Simulation summary

[r2SCAN+rVV10] hexagonal SrAs(10-10) deposited on tetragonal CuInS2(101): work of separation = 1.30 J/m², shortest distance across = 2.70 Å, interface dipole = -2.38 eV
[r2SCAN+rVV10] orthorhombic K2Se3(010) deposited on kesterite Cu2ZnSnS4(001): work of separation = 0.840 J/m², shortest distance across = 2.39 Å, interface dipole = -2.27 eV
[r2SCAN+rVV10] Fm-3m Pd(111) on P42/mnm SnO2(101), fit 2 (remark: this method failed a lab check: work of separation): work of separation = 2.06 J/m²
[r2SCAN+rVV10] Pa-3 PdAs2(111) on Fm-3m Au(111), fit 2: work of separation = 1.87 J/m², shortest distance across = 2.65 Å, contact potential = -0.520 eV
[r2SCAN+rVV10] Im-3m Na(100) on Fm-3m LaN(100): shortest distance across = 2.60 Å, interface dipole = 0.360 eV
[r2SCAN+rVV10] antifluorite K2Te(111) deposited on α-Cr2O3(0001): work of separation = 0.755 J/m², shortest distance across = 2.50 Å, interface dipole = 0.146 eV
[r2SCAN+rVV10] orthorhombic W2C(111) deposited on orthorhombic Mo2C(111): work of separation = 6.90 J/m², shortest distance across = 2.08 Å, contact potential = 0.308 eV
[r2SCAN+rVV10 with HSE06 band edges] InSe(0001) (P-6m2)/hexagonal WS2(0001) heterointerface: valence offset (film less substrate) = -0.182 eV, conduction offset (film less substrate) = -0.585 eV
[r2SCAN+rVV10] β′-TaRu(110) deposited on rhombohedral Al4C3(0001): shortest distance across = 2.29 Å, interface dipole = 1.71 eV
[r2SCAN+rVV10] hexagonal Mg(0001) deposited on hexagonal CaIn2P2(0001): shortest distance across = 2.88 Å, interface dipole = -0.478 eV
[HSE06+SOC] Ge/Zn0.4375Cd0.5625S interface, coherently strained to (110)-oriented Ge (remark: this method failed a lab check: barrier for electrons): electron barrier from the first layer into the second = -0.266 eV
[r2SCAN+rVV10 with HSE06 band edges] δ-Ni2Si(001) on an orthorhombic PbBr2(100) substrate (remark: this method failed a lab check: a barrier's change between two metals on one substrate): electron barrier = 1.58 eV, hole barrier = 1.93 eV
[r2SCAN+rVV10] fcc Ag(110) deposited on monoclinic InGa3N4(010) [wurtzite (11-20)] (remark: this method failed a lab check: work of separation): work of separation = 1.29 J/m²
[r2SCAN+rVV10] Cmcm Nb2B3(010) on Pmn21 Cu2HgSiS4(110): shortest distance across = 2.37 Å, interface dipole = -0.191 eV
[r²SCAN] Fe3Ta on amorphous HfO2 (remark: a learned potential made the glass): work function of the parted electrode = 4.02 eV, unrelaxed work of separation = 2.95 J/m²
[r2SCAN+rVV10] NiCo3 (space group P6_3/mmc): work of adhesion to MgO(001) by r2SCAN+rVV10 = 1.99 J/m², wetting ratio with MgO(001) by r2SCAN+rVV10 = 0.33
[r2SCAN+rVV10 with HSE06 band edges] CuZn(110)–tetragonal zirconia-structured HfO2(101) interface: electron barrier = 2.29 eV
[r2SCAN+rVV10] hexagonal Ti2InN(0001) deposited on cubic LaAlO3(110) (remark: this method failed a lab check: work of separation): work of separation = 2.51 J/m²
[r2SCAN+rVV10 with HSE06 band edges] Mo0.5W0.5S2 on ZrS2: electron barrier from the lower sheet into the upper = 0.960 eV
[r2SCAN+rVV10 with HSE06 band edges] orthorhombic Pd2B(101) on a pyroxene-type BiGaO3(001) substrate (remark: this method failed a lab check: a barrier's change between two metals on one substrate): electron barrier = 1.14 eV, hole barrier = 1.80 eV
[r2SCAN+rVV10] P21212 Pd7Se4(010) on P63/mmc BN(0001): shortest distance across = 2.39 Å, interface dipole = 0.723 eV
[r2SCAN+rVV10 with HSE06 band edges] perovskite SrBiO3(10-1)/tetragonal AlInAs2(112) [zincblende (110)] heterointerface, fit 4: valence offset (film less substrate) = -0.736 eV, conduction offset (film less substrate) = -1.04 eV
[r²SCAN] GaV3C (space group Pnma): volume = 12 Å³/atom
[r2SCAN+rVV10 with HSE06 band edges] monolayer BN stacked on monolayer MoSTe (remark: this method failed a lab check: barrier for holes): hole barrier from the lower sheet into the upper = 2.01 eV
[r2SCAN+rVV10 with HSE06 band edges] F-43m ZnTe(110) on Fm-3m CaO(100), fit 2: valence offset (film less substrate) = 1.04 eV, conduction offset (film less substrate) = -2.24 eV
[r2SCAN+rVV10] P4/nmm PrOI(001) on Pm-3m BaSnO3(100), fit 2: work of separation = 0.302 J/m², shortest distance across = 3.36 Å, interface dipole = -0.410 eV
[r2SCAN+rVV10 with HSE06 band edges] tetragonal AgAlSe2(101)/tetragonal CuBSe2(101) heterointerface: valence offset (film less substrate) = -0.665 eV, conduction offset (film less substrate) = -0.697 eV
[r2SCAN+rVV10] hexagonal Na3Sb(0001) deposited on hexagonal MoTe2(0001): work of separation = 0.318 J/m², shortest distance across = 3.17 Å, interface dipole = -1.16 eV
[r²SCAN] AlZn2Zr2 (space group Cmmm): density = 6.34 g/cm³, energy above competing phases = 20 meV/atom, cohesive energy = 4.01 eV/atom, states at Fermi level = 0.43 per eV per atom
[r2SCAN+rVV10 with HSE06 band edges] P63mc CdS(0001)B on P-3m1 CaZn2As2(0001), fit 2: valence offset (film less substrate) = -2.04 eV, conduction offset (film less substrate) = -1.06 eV
[r2SCAN+rVV10] cubic MgRh2O4(100) deposited on tetragonal BaHfN2(001): work of separation = 2.52 J/m², shortest distance across = 1.91 Å, interface dipole = 3.33 eV
[r2SCAN with HSE06 band edges] ZnTe(001) with an α-FeSi2 overlayer (remark: this method failed a lab check: a barrier's change between two contacts on one III–V crystal; this method failed a lab check: a barrier's change between two nitrides or other such compounds on Si or Ge): electron barrier = 1.19 eV, hole barrier = 0.768 eV